Simulation summary

r²SCAN gives a neutral Zn vacancy in rock-salt ZnO (Fm-3m) (32-atom cell) an average outward relaxation of the first-neighbor shell around the defect of 0.158 Å and a maximum change in position of a host atom of 0.158 Å.